Crystal, Space group, Case, Theory, Volume [Å³/atom]
Ce1 Fe1 Ge3, I4mm, pressure: 7.5 GPa, DFT-r2SCAN, 17
Al1 Br6 In1 Ra1, R3, -, PET-MAD-S 1.6+D3(BJ) (machine-learned potential), 37